Within r2SCAN, Zr4RuPt3Ge4 (space group Pm) is found to have an avg. distance from Ru to its 4 NNs of 2.503 Å and an avg. distance from Pt to its 4 NNs of 2.561 Å.